| Crystal | Space group | Method | Remark | Formation energy [eV per atom] |
|---|---|---|---|---|
| TaWMo₂N₄ | Pmm2, no. 25 | MS-PBEl | doubtful: it includes the strain energy of another functional's geometry | -0.32 |
| Sn₂GeSe₆ | R3̄, no. 148 | DFT (LDA) | doubtful: it includes the strain energy of another functional's geometry | -0.26 |